BaVSn2F8 (space group P-1) was studied in DFT-HSE06, where its calculated band gap equals 1.88 eV.